* AlN(10-10) surface with every topmost Al capped by one NH2 and every topmost N by one H, Al atom (in CH5AlN; bonded to N and C, and to 2 N of the surface) of the adsorbed product of the step N-AlMe2* + NH3 → N-AlMe(NH2)* + CH4 (earlier: AlMe3 monomer binds at N-H and loses Me as CH4), coverage 1.08 per nm²: PBEsol ΔSCF on r2SCAN+rVV10 geometries (remark: its lab check passed, but had no case like this; the product may have lower forms) ΔBE(Al 2p3/2) vs. the substrate peak -0.05 eV
* Al2O3(0001) (α phase, clean surface), surface Al atom (bonded to 3 O, and to N of the adsorbate; 0.4 Å above the adsorbate-free surface's top heavy atom) beside intact adsorbed SiMe3(NMe2), coverage 0.73 per nm²: HSE06 ΔSCF on r2SCAN+rVV10 geometries (remark: its lab check passed, but had no case like this) ΔBE(Al 2p3/2) vs. the substrate peak -0.50 eV
* clean Rh(111), Al atom (in CH3AlCl; bonded to C and Cl, and to 3 Rh of the surface) of reacted AlMe2Cl (split into CH3AlCl (on Rh) and CH3 (on Rh)), coverage 1.01 per nm²: RPBE ΔSCF on r2SCAN+rVV10 geometries (remark: not checked against measurements; other products may be lower) chemical shift of the aluminum 2p3/2 binding energy relative to aluminum bound to 2 C and Cl in vapour-phase dimethylaluminium chloride, after adding the work function that the surface has before adsorption -2.71 eV
* bare NiAl (110) substrate, surface Al atom (bonded to 6 Ni and 4 Al, and to N and Si of the adsorbate; level with the adsorbate-free surface's top heavy atom) beside reacted trisilylamine (split into H7NSi3 (on Al and Ni) and 2 × H (on Ni)), coverage 1.08 per nm²: RPBE ΔSCF on r2SCAN+rVV10 geometries (remark: its lab check passed, but had no case like this; other products may be lower) ΔBE(Al 2p3/2) vs. the substrate peak 0.59 eV
* bare RuAl (110) substrate, surface Al atom (bonded to 6 Ru and 3 Al, and to F of the adsorbate; level with the adsorbate-free surface's top heavy atom) beside reacted ClF3 (split into Cl (on Al and Ru), F (on Al and Ru) and 2 × F (on Al)), coverage 1.00 per nm²: r2SCAN ΔSCF on r2SCAN+rVV10 geometries (remark: its lab check passed, but had no case like this; other products may be lower) ΔBE(Al 2p3/2) vs. the substrate peak 0.66 eV, Al 2p3/2 CLS in the initial-state approximation, relative to the substrate peak 0.64 eV, final-state (screening) contribution to the Al 2p3/2 binding energy shift from the substrate line 0.02 eV
* bare Mo(110), Al atom (in AlCl; bonded to Cl, and to 4 Mo of the surface) of reacted AlCl3 (split into AlCl (on Mo) and 2 × Cl (on Mo)), coverage 0.89 per nm²: r2SCAN ΔSCF on r2SCAN+rVV10 geometries (remark: not checked against measurements; other products may be lower) Al 2p3/2 BE shift from Al with 3 bonded Cl neighbors in AlCl3 vapor (WF of the adsorbate-free surface added) -5.52 eV, initial-state contribution to ΔCEBE(Al 2p3/2) w.r.t. Al bonded to 3 Cl in an isolated AlCl3 molecule, with the work function φ of the adsorbate-free slab added -1.93 eV, core-hole screening part of ΔEB(Al 2p3/2) relative to Al coordinated by 3 Cl in AlCl3(g), with the adsorbate-free work function Φ added -3.59 eV